DFT results

Crystal, Space group, System, Method, Result
PtPdSi, No. 119, in the PtNiSi lattice, r2SCAN, density of electronic states g(E) within roughly 0.2 eV on either side of the Fermi level 0.379 states/eV per atom; average electron speed at the Fermi level 7.322 10⁵ m/s
CaCu5-type SrCu5, P6/mmm, -, RPBE, density of electronic states g(E) within roughly 0.2 eV on either side of the Fermi level 0.469 states/eV per atom